Crystal	Space group	Case	Functional	Result
ordered TlGa₀.₅Al₀.₅Te₂	I-42m	temperature: 300	Boltzmann equation in PBEsol	mean relative phonon linewidth at 300 K (BTE, PBEsol) 8.12 %
HgTaO₃ (mercury tantalum oxide)	P4₁2₁2	-	DFT-PBEsol	theoretical density 9.59 g/cc; energy above the convex hull of competing phases -11 meV atom⁻¹
Zr₃N₂ (zirconium nitride)	R-3c	-	DFT-r2SCAN	ρ(300 K) for 8 nm × 8 nm wire (r2SCAN, SOC-corrected where applicable) 42.0 μΩ cm; r2SCAN Drude scattering time τ of electrons at 300 K, including any SOC correction 11.6 fs; Ziman resistivity ρe-ph at T = 77 K (r²SCAN plus SOC correction, if any) 4.46 μΩ cm; plasma frequency ωp (r²SCAN, with any spin-orbit correction) 3.08 eV; (1/ρ)(dρ/dT) of the phonon-limited resistivity at 300 K in r2SCAN with any SOC correction 0.415 % per K; ρ_max/ρ_min over crystal directions 1.87
TiOs2Be	Fm-3m	-	DFT-PBEsol	V/N 12.8 Å^3/atom